Computed values

[ωB97M-V//r2SCAN+rVV10] (011̄2) InF₃ surface, ligand transfer F* + AlCl(CH3)2 → CH3* + AlFCl(CH3), which hands CH3 to a top In atom (originally bonded to 6 F), in-plane supercell area: 1.17 nm2 (remark: not checked against measurements): adsorption energy before reaction (negative if bound) = -2.13 eV, reaction energy (from the separated reactants to the separated products) = -0.35 eV, reaction energy (from the separated reactants to the adsorbed products, before desorption) = -2.08 eV, desorption energy of the gaseous product = 1.73 eV
[harmonic transition-state theory on r2SCAN+rVV10//rev-vdW-DF2] cleavage of CHNH* into CH* and NH* on PtSi(011) terminated by Si (axis convention b < a < c) (remark: the same calculation in rev-vdW-DF2 missed its lab check on barriers): log10 of the forward rate constant in s⁻¹ (200 °C) = -10.4, log10 of the forward rate constant in s⁻¹ (300 °C) = -6.3, log10 of the forward rate constant in s⁻¹ (400 °C) = -3.4